Simulation summary

With PET-OMat-S (machine-learned potential), we obtain for Cu₂ZnGeS₂Se₂ (Fmm2) a mean atomic volume of 20.7 Å³ per atom.
With SevenNet-l3i5 (machine-learned potential), we obtain for MnCo$_2$Ga$_3$ (P4/mmm, no. 123) a mean atomic volume of 12.5 Å³ per atom.
Calculations on Zr$_3$SeS$_5$ (R3, no. 146) with rVV10 yield a mean atomic volume of 23.6 Å³ per atom.
With HSE, we obtain for CdHfO$_3$ (cadmium hafnate) (Cmcm, no. 63) a mean atomic volume of 12.3 Å³ per atom.